Simulation summary

Task: estimate the r2SCAN result for CaCo2RhB2 (Cmmm).
Answer: ΔE_f -0.36 eV atom⁻¹